DFT results

At the r²SCAN level, GeSi3 (Pm) shows a cell length a of 6.721 angstrom, a length of lattice vector b of 3.883 angstrom and a c of 9.505 angstrom. According to GGA-PBE, I substituting for Te (site 3 of 5) in As2Sb2SeTe5 (Cm) (1 in 15) has a cell length a of 7.331 angstrom, a length of lattice vector b of 4.183 angstrom, a c of 20.33 angstrom, an average distance from the dopant site to its 6 nearest neighbors of 3.248 angstrom and a relative variation of the volume per atom of 0.952 %. According to GGA-PBEsol, a gallium-on-zinc substitution in ilmenite-type zinc tin trioxide (R$\bar{3}$) (1 out of 8) has a cell length a of 5.329 angstrom, a c of 14.03 angstrom, an average distance from the dopant site to its 6 nearest neighbors of 2.060 angstrom and a relative variation of the volume per atom of 0.460 %. According to GGA-PBE, a silicon-on-aluminum substitution in ordered In$_{0.5}$Ga$_{0.25}$Al$_{0.25}$P (P3m1) (1 out of 4) has a cell length a of 4.052 angstrom, a c of 13.24 angstrom, an average distance from the dopant site to its 4 nearest neighbors of 2.370 angstrom and a relative variation of the volume per atom of -0.261 %. At the GGA-PBEsol level, a silicon-on-germanium substitution (6-fold site) in magnesium metagermanate (MgGeO$_{3}$) (Cm) (1 out of 6) shows a cell length a of 12.32 angstrom, a length of lattice vector b of 2.945 angstrom, a c of 6.025 angstrom, an average distance from the dopant site to its 6 nearest neighbors of 1.854 angstrom and a relative variation of the volume per atom of -2.144 %. At the GGA-PBE level, Al$_{2}$In$_{5}$P$_{6}$As (Imm2) shows a cell length a of 4.135 angstrom, a length of lattice vector b of 4.143 angstrom and a c of 41.05 angstrom. According to GGA-PBEsol, a nitrogen-on-oxygen substitution in HfLi$_{8}$O$_{6}$ (R$\bar{3}$) (x_N = 8.33%) has a cell length a of 5.466 angstrom, a c of 15.42 angstrom, an average distance from the dopant site to its 7 nearest neighbors of 2.105 angstrom and a relative variation of the volume per atom of 1.436 %. At the r2SCAN+D3(BJ) level, WSSe (Cm) shows a cell length a of 12.89 angstrom, a length of lattice vector b of 3.236 angstrom, a c of 5.590 angstrom, a ρ of 8.459 g/cm^3, an avg. NN distance r$_{NN}$ of 2.443 angstrom and a ∠(a, c) of the conventional cell of 96.89 degrees. According to GGA-PBE, Co$_{6}$LiP$_{4}$ (P$\bar{6}$m2) has a cell length a of 6.538 angstrom, a c of 3.326 angstrom, a ρ of 6.532 g/cm^3, an avg. NN distance r$_{NN}$ of 2.259 angstrom and a mean Li–neighbor distance (12 nearest neighbors) of 2.735 angstrom. At the GGA-PBEsol level, Ag$_{2}$W$_{3}$ (Fmmm) shows a cell length a of 3.163 angstrom, a length of lattice vector b of 4.443 angstrom, a c of 22.85 angstrom, a ρ of 15.87 g/cm^3, an avg. NN distance r$_{NN}$ of 2.715 angstrom and a shortest interatomic distance of 2.707 angstrom. At the r²SCAN level, a titanium-on-zirconium substitution in C15 V$_{2}$Zr (Fd$\bar{3}$m) (x_Ti = 25%) shows a cell length a of 7.286 angstrom, an average distance from the dopant site to its 16 nearest neighbors of 3.009 angstrom and a relative variation of the volume per atom of -2.023 %. At the GGA-PBE level, AlScYN$_{3}$ (Imm2) shows a cell length a of 3.165 angstrom, a length of lattice vector b of 4.678 angstrom, a c of 9.520 angstrom, a ρ of 4.780 g/cm^3, an avg. NN distance r$_{NN}$ of 2.167 angstrom and a mean Al–neighbor distance (6 nearest neighbors) of 2.206 angstrom. At the GGA-PBE level, CuCoSi$_{4}$ (R$\bar{3}$m) shows a cell length a of 3.884 angstrom, a c of 18.99 angstrom, a ρ of 4.716 g/cm^3, an avg. NN distance r$_{NN}$ of 2.329 angstrom and a shortest interatomic distance of 2.290 angstrom. According to GGA-PBEsol, an iron-on-platinum substitution in diplatinum silicide (Pt$_{2}$Si) (I4/mmm) (1 out of 16) has a cell length a of 3.994 angstrom, a c of 5.647 angstrom, an average distance from the dopant site to its 10 nearest neighbors of 2.627 angstrom and a relative variation of the volume per atom of -1.869 %. According to GGA-PBEsol, Ge substituting for Si in RuCoSi2 (P4/mmm) (1 in 16) has a cell length a of 2.887 angstrom, a c of 5.529 angstrom, an average distance from the dopant site to its 14 nearest neighbors of 2.675 angstrom and a relative variation of the volume per atom of 0.833 %. At the GGA-PBE level, an antimony-on-silicon substitution (site 2 of 3) in ordered PdGe$_{0.25}$Si$_{0.75}$ (Pm) (ε$_{biaxial}$ = -3%, strain plane (010) in the ordered-cell basis, Sb doping level 8.33%) shows a cell length a of 5.508 angstrom, a length of lattice vector b of 3.723 angstrom, a c of 6.042 angstrom, an average distance from the dopant site to its 8 nearest neighbors of 2.726 angstrom and a relative variation of the volume per atom of 2.109 %. At the PBE+D3(BJ) level, WVS3Te (#31) shows a cell length a of 3.245 angstrom, a length of lattice vector b of 5.590 angstrom, a c of 12.37 angstrom, a ρ of 6.788 g/cm^3, an avg. NN distance r$_{NN}$ of 2.419 angstrom and an average interlayer spacing of 6.184 angstrom. At the r²SCAN level, ordered Hf$_{0.5}$Ti$_{0.5}$GeSi (F222) shows a cell length a of 5.015 angstrom, a length of lattice vector b of 8.591 angstrom, a c of 8.849 angstrom, a ρ of 7.453 g/cm^3, an avg. NN distance r$_{NN}$ of 2.630 angstrom and a shortest interatomic distance of 2.617 angstrom. According to GGA-PBEsol, lithium magnesium nitride (LiMgN) (P4$_{2}$/mmc) has a cell length a of 3.488 angstrom, a c of 5.081 angstrom, a ρ of 2.432 g/cm^3, an avg. NN distance r$_{NN}$ of 2.157 angstrom and a shortest interatomic distance of 2.157 angstrom. Experiment gives LiMgN (antifluorite type) a density of 2.41 g/cm³. According to r²SCAN, AlGaZnO$_{4}$ (Imma) has a cell length a of 5.765 angstrom, a length of lattice vector b of 5.845 angstrom and a c of 8.232 angstrom. At the GGA-PBEsol level, rock-salt stannous telluride (Fm$\bar{3}$m) shows a cell length a of 6.278 angstrom. Measurements on it find a = 6.319 Å (NaCl type, 300 K). According to GGA-PBEsol, a manganese-on-cadmium substitution in zinc-blende cadmium(II) selenide (x_Mn = 6.25%) has a cell length a of 6.073 angstrom, an average distance from the dopant site to its 4 nearest neighbors of 2.503 angstrom and a relative variation of the volume per atom of -1.064 %. At the GGA-PBE level, AlGaCoFe (P4mm) shows a cell length a of 2.875 angstrom and a c of 5.739 angstrom. At the GGA-PBE level, CdHgTe2 (P-4m2) shows a cell length a of 4.700 angstrom and a c of 6.626 angstrom. At the PBE+D3(BJ) level, ordered SnS$_{1.5}$Se$_{0.5}$ (P2/m) shows a cell length a of 6.416 angstrom, a length of lattice vector b of 3.709 angstrom and a c of 11.73 angstrom. According to GGA-PBE, Sc$_{2}$AlN$_{3}$ (Immm) has a cell length a of 3.085 angstrom, a length of lattice vector b of 4.466 angstrom and a c of 9.237 angstrom. At the GGA-PBEsol level, ordered Mg$_{0.25}$Zn$_{0.75}$S$_{0.5}$Se$_{0.5}$ (P3m1) shows a cell length a of 3.926 angstrom and a c of 12.97 angstrom. According to GGA-PBEsol, a lead-on-indium substitution in ordered In$_{0.5}$Al$_{0.5}$P (P3m1) (x_Pb = 11.1%) has a cell length a of 4.010 angstrom, a c of 6.620 angstrom, an average distance from the dopant site to its 4 nearest neighbors of 2.655 angstrom and a relative variation of the volume per atom of 1.072 %. According to r²SCAN, ordered Hf$_{0.5}$Ti$_{0.5}$S$_{2}$ (Pc) has a cell length a of 6.002 angstrom, a length of lattice vector b of 6.188 angstrom and a c of 6.241 angstrom. According to r²SCAN, ordered Sc$_{0.75}$In$_{0.25}$N (I4/mmm) has a cell length a of 4.547 angstrom and a c of 9.123 angstrom. According to GGA-PBE, BaReO3 (Pm-3m) has a cell length a of 4.053 angstrom. At the r²SCAN level, WC-type tantalum(III) nitride shows a cell length a of 2.936 angstrom, a c of 2.885 angstrom, a ρ of 15.03 g/cm^3, an avg. NN distance r$_{NN}$ of 2.226 angstrom and a mean N–neighbor distance (6 nearest neighbors) of 2.226 angstrom. Measurements on it find a = 2.936, c = 2.885 Å (B_h). Measurements on TaN (hexagonal) find a density of 14.36 g/cm³ (X-ray density).